- Ba2Ti2PN3 (Imma): MACE-MPA-0 (machine-learned potential) (remark: doubtful: the cell and its end members may not have kept one structure) E_mix (ref. BaTiN2 and BaTiP2, both P4/nmm) 83.78 meV/atom